compound  method  atomic volume [Å³/atom]
Nb<sub>4</sub>AlC<sub>3</sub> MAX phase  r2SCAN meta-GGA  13.0